A sheet of BiSbSTe2 in R3m (1 layer) was studied in PBE+D3(BJ), where its computed band gap equals 0.84 eV. Within r2SCAN, the (001) face of Li4PH in I41/a, #88 (d_slab = 6.0 Å) is found to have an electron affinity of 1.52 eV. Within PBE, a neutral vacancy on the Mg sublattice (site 2 of 3) in HfMg4Ca in P-6m2, #187 (36-atom supercell, referenced to the pure elements) is found to have a formation energy of 0.74 eV. Within HSE06@PBE, the (010) face of Al3PAs2 in Cc, #9 (d_slab = 17.9 Å) is found to have an electron affinity of 4.22 eV. Within WC, a (001)-cut slab of Al2Ti (≈12 Å thick, Al → Pt substitution at the outermost Al sites) is found to have a density of states at the Fermi level of 0.659 states/eV per atom. Hg2ZnTe2S in Cm was studied in PBE, where its mean distance from Te to its 4 nearest neighbours equals 2.794 Å and its mean distance from S to its 4 nearest neighbours equals 2.568 Å. Within PET-MAD-S 1.6 (machine-learned potential), a Cd-for-In substitution in InPd in R-3m, #166 (1 out of 16) is found to have a substitution energy of 0.26 eV. Within rev-vdW-DF2, a neutral interstitial H atom in MoTaSe4 in P-6m2, #187 (24-atom supercell, referenced to the pure elements) is found to have a formation energy of -0.73 eV. The (110) face of GaScAlN3 in I4mm, #107 (d_slab = 8.6 Å) was studied in TPSS (remark: doubtful: it includes the strain energy of another functional's geometry), where its surface energy equals 0.92 J/m². Within PBE, Ti3Nb2N5 in I4/mmm is found to have a computed band gap of 0.00 eV. Ga5SbP3As in P1 was studied in optB88-vdW, where its computed band gap equals 0.54 eV. Within PBE, Si2GeSn in P3m1 is found to have a lattice constant a of 4.093 Å and a lattice constant c of 6.821 Å. An As-for-Se substitution (next to 3 Cd and 1 Mg) in ZnCd2MgSe4 in R3m, #160 (6.25% As doping) was studied in PBEsol (remark: doubtful: the moment doesn't fit the electron count, so bands are partly filled on this k-mesh), where its net spin moment of the cell equals 0.555 μB and its largest spin moment on one atom equals 0.138 μB. Within PBE, Sr4Hf4Pb4BiAs in P1 is found to have a density of states within about 0.4 eV of the Fermi level of 0.657 states/eV per atom and an energy of mixing from Sr2Hf2Pb2Bi and Sr2Hf2Pb2As in the Cc structure of -6.441 meV/atom. Within RPBE, a Fe-for-Ru substitution (next to 4 Ni, 4 Ru and 4 Zr) in Ni3Ru3ZrSc in P-4m2, #115 (16.7% Fe doping) is found to have a density of states within about 0.4 eV of the Fermi level of 1.055 states/eV per atom, a spin polarisation near the Fermi level of -0.05 %, a net spin moment of the cell of 1.797 μB and a largest spin moment on one atom of 2.079 μB. Cd8TeSe6S in F-43m was studied in Stillinger-Weber (force field), where its volume equals 28.1 Å³ per atom. Within PET-OMAD-S (machine-learned potential), Cd2SrBa in Fm-3m, #225 is found to have a volume of 33.6 Å³ per atom. Pd3PtSiGe3 in Imm2 was studied in PET-OMAD-S (machine-learned potential), where its bulk modulus equals 147 GPa. Within revPBE, the (001) surface of ZrTi4N5 in Immm (22.7 Å film) (remark: doubtful: it includes the strain energy of another functional's geometry) is found to have a surface energy of 2.40 J/m². The (110) face of iron monoaluminide in Pm-3m, #221 (d_slab = 6.1 Å) was studied in PBE, where its surface energy equals 2.05 J/m². Within optB88-vdW, the (100) face of TiHfGeSi3 in C2, #5 (d_slab = 8.6 Å) is found to have a density of states within about 0.2 eV of the Fermi level of 0.474 states/eV per atom. The (100) face of Al5Co2Rh3 in C2/m, #12 (d_slab = 12.0 Å) was studied in PBE, where its computed band gap equals 0.00 eV. Within r2SCAN, the (010) face of W3SiGe5 in Fmm2, #42 (d_slab = 21.2 Å) is found to have a density of states within about 0.2 eV of the Fermi level of 0.438 states/eV per atom. The (10-10) face of gallium mononitride (d_slab = 13.9 Å) was studied in HSE06@PBE, where its computed band gap equals 2.66 eV. Measurements on bulk GaN (P63mc) find a band gap of 3.39 eV (300 K). Within HSEsol, Ga3AlAg4O8 in R-3m, #166 is found to have a computed band gap of 2.22 eV. Within SevenNet-l3i5 (machine-learned potential), HfTiO4 in P-421m is found to have a volume of 11.7 Å³ per atom. Within PBEsol, the (110) face of gallium monoarsenide (d_slab = 10.2 Å) (remark: doubtful: it includes the strain energy of another functional's geometry) is found to have a surface energy of 0.74 J/m². Experimentally, the (110) surface of GaAs (F-43m) has a surface energy of 0.76 J/m² ((110) face, fracture surface energy). The (11-20) face of Ga2NP in P3m1, #156 (d_slab = 7.1 Å) was studied in LDA, where its electron affinity equals 4.55 eV. The (11-20) face of AlInP2 in R3m, #160 (d_slab = 8.0 Å) was studied in r²SCAN+rVV10, where its electron affinity equals 4.04 eV. ScNbB2 in Pmn21 was studied in PBE (remark: without LO-TO splitting), where its highest zone-center phonon frequency equals 685 cm⁻¹. Within HSE06@PBE, rock-salt ZnO in Fm-3m is found to have a computed widest gap near the Fermi level of 2.610 eV and a computed gap between filled and empty levels of 2.610 eV. When ZnO (phase not stated) is measured, the band gap is 3.37 eV (intrinsic ZnO). Within PBEsol, a neutral vacancy on the Cu sublattice in InCuPI in I212121, #24 (32-atom supercell) (remark: doubtful: the result may have an error that comes from the set-up or the analysis) is found to have a mean outward shift of the defect site's first shell of neighbours of -0.168 Å.